Simulation summary

triclinic Sn₃Ti₁₆TeO₄₀ (space group P1), (110) surface / DFT (r2SCAN) / surface energy: 0.96 J/m2
BaCa2Ru2O7 (space group Cmc21), (111) surface / r2SCAN+rVV10 / surface energy: 1.29 J/m2
rhombohedral Ba₃InB₃O₉ (space group R3̄), (022̄1) surface / DFT (r2SCAN) / surface energy: 0.91 J/m2
trigonal BiCsTe₂ (space group P3̄m1), (011̄3) surface / r2SCAN+rVV10 / surface energy: 0.37 J/m2
Rb5Ce2GdS8 (space group C2/m), (110) surface / r2SCAN+rVV10 / surface energy: 0.56 J/m2
alpha-PbO2-type tin dioxide, (021) surface / r2SCAN+rVV10 / surface energy: 1.78 J/m2
BeGe20Si10N40 (space group Pm), (100) surface / DFT (r2SCAN) / surface energy: 1.87 J/m2
trigonal AgRa₆S₅ (space group P3̄m1), (011̄4) surface / r2SCAN+rVV10 / surface energy: 0.42 J/m2